Computed values

In5Al2As4Sb3 (Cm), Zn substituting for Al (next to 3 As and 1 Sb), 1 in 6
functional: DFT-r2SCAN
unit-cell parameter a: 7.542 angstrom
lattice parameter b: 4.355 angstrom
unit cell dimension c: 25.27 angstrom
mean distance between the dopant and its 4 nearest neighbours: 2.620 angstrom
atomic volume change ΔΩ/Ω_0: -0.476 %

MnPd4Cu4, slab cut parallel to the (110) plane, thickness ≈ 11 Å, indices referred to the ordered cell, Au substituted for the outermost Cu
functional: DFT-HSE06
calculated electronic band gap: 0.0 eV

Nb2Se, W_Nb (13-fold site) in a sheet, 1 of 16 replaced
functional: vdW-DF2
remark: doubtful
WF: 4.4 eV

V5Al3 (C2/m), W substituting for V (next to 4 Al and 8 V), 1 in 20
functional: DFT-r2SCAN
unit-cell parameter a: 5.211 angstrom
lattice parameter b: 5.211 angstrom
unit cell dimension c: 8.640 angstrom
mean distance between the dopant and its 12 nearest neighbours: 2.737 angstrom
atomic volume change ΔΩ/Ω_0: 0.529 %

MnAg8Cu2 (C2/m)
functional: DFT (LDA)
electronic DOS in a window of about ±0.4 eV centered on the Fermi energy: 0.324 states/eV per atom
electron spin polarization in an energy window around E_F: -16.66 %
max. atomic spin moment m_s: 3.910 μB

SnGeS3 (P2_1/c), Bi_S (site 2 of 3), 1 of 24 replaced
functional: rVV10
total magnetic moment per cell: 1 μB
max. atomic spin moment m_s: 0.205 μB

Ti3Te2 (I4/mmm), neutral V_Te, 45-atom supercell
functional: r²SCAN+rVV10
electronic DOS in a window of about ±0.4 eV centered on the Fermi energy: 0.828 states/eV per atom

CaC2-type BaO2, B_O, 1 of 16 replaced
functional: TM
remark: doubtful: the moment doesn't fit the electron count, so bands are partly filled on this k-mesh
calculated max. energy gap near E_F: 1.810 eV
calculated highest occupied to lowest unoccupied eigenvalue gap: 0.000 eV

BiSb3SeTe5 (Pm)
functional: r²SCAN+D3(BJ)
remark: doubtful: the gap is so narrow that the bands may be inverted
average electron effective mass: 0.11 m_e

Sn3Ge3SeS3Te2 (Cm)
functional: DFT-PBEsol
average distance from Se to its 3 nearest neighbors: 2.679 angstrom
average distance from S to its 3 nearest neighbors: 2.716 angstrom

RbMn5S8 (C2/m)
functional: SevenNet-l3i5 (machine-learned potential)
formation enthalpy: -0.7 eV atom⁻¹

SrInSnH (P3m1)
functional: DFT-r2SCAN
unit-cell parameter a: 4.669 angstrom
unit cell dimension c: 5.260 angstrom
mass density: 5.388 g/cm3
average nearest-neighbour interatomic distance: 2.341 angstrom
average distance from Sn to its 3 nearest neighbors: 2.815 angstrom

RbAgO2 (Cmcm), N_O, 1 of 16 replaced
functional: DFT-PBEsol
calculated max. energy gap near E_F: 0.800 eV
calculated highest occupied to lowest unoccupied eigenvalue gap: 0.800 eV

CrGa2S4 (P-3m1), free-standing 2D crystal, 1-layer
functional: DFT-HSE06
remark: doubtful
WF: 3.5 eV

(100) Y2ZrP3 surface (I4/mmm), film 5.8 angstroms in thickness
functional: DFT-HSE06
electronic DOS in a window of about ±0.2 eV centered on the Fermi energy: 0.370 states/eV per atom

(010) InAlTe3 surface (P2_1/c), film 16.2 angstroms in thickness
functional: DFT-HSE06
remark: doubtful: the cells may differ in a second way, such as a distortion that only some of them made, so their differences needn't come from the stated change
ionization potential (IP): 6.0 eV

(11-20) AlB2 surface (P6/mmm), film 9.0 angstroms in thickness
functional: DFT-r2SCAN
WF: 4.9 eV

CaBi2O6 (P-31m)
functional: DFT-r2SCAN
mean atomic volume: 15 A^3/atom

Mn3Co2 (C2/c), (001) surface, 5.8 Å film
functional: DFT-r2SCAN
remark: doubtful
WF: 4.3 eV

H2MnPO5 (C2/c)
functional: DFT-HSE06
remark: not the ground state
calculated max. energy gap near E_F: 3.440 eV
calculated highest occupied to lowest unoccupied eigenvalue gap: 3.440 eV
max. atomic spin moment m_s: 3.483 μB

TiAu8 (I4/mmm)
functional: r²SCAN+SOC
remark: doubtful: it includes the strain energy of another functional's geometry
formation enthalpy: -0.1 eV atom⁻¹

InGa4BAs6 (P-4m2)
functional: DFT-r2SCAN
calculated max. energy gap near E_F: 0.547 eV
calculated highest occupied to lowest unoccupied eigenvalue gap: 0.547 eV

(101) IrPtSn4 surface (P4/mmm), film 14.8 angstroms in thickness
functional: SCAN+rVV10
electronic DOS in a window of about ±0.2 eV centered on the Fermi energy: 0.277 states/eV per atom

Ta4Nb2MoWCo4 (Amm2)
functional: MACE-MPA-0 (machine-learned potential)
mean atomic volume: 15 A^3/atom